Simulation summary

We ran r²SCAN on Sc2SbN [P63/mmc] and found that its computed band gap is 0.0 eV.